Compound & Symmetry & System & Method & Computed smallest direct gap [eV] \\
\hline
GeN2OSi & No. 4 & +2.25% equibiaxial strain in (100) & GW (G0W0@PBE) & 5.346 \\